crystal; space group; case; functional; remark; isotropic ²⁷Al hyperfine coupling a [MHz]; axial ²⁷Al hyperfine coupling b (A∥ = a + 2b) [MHz]
wurtzite aluminum nitride; -; calcium-calcium pair (Ca_Al–Ca_Al), charge +1, spin 3/2, about C1 symmetry, nucleus: Al with 4 N at 1.86 to 1.90 Å, 3.92 Å from the atom with the most spin; r²SCAN on HSE06 geometries; "the ground state is unsure; the isotropic part lacks core polarization"; -8.81; 0.18
alpha-Al2O3; R-3c; C on Al's site next to F on O's site, charge +1, spin 1/2, about C1 symmetry, nucleus: Al with 6 O at 1.77 to 2.15 Å, 3.12 Å from the atom with the most spin; PBEsol on HSE06 geometries; the isotropic part lacks core polarization; 21.1; 1.60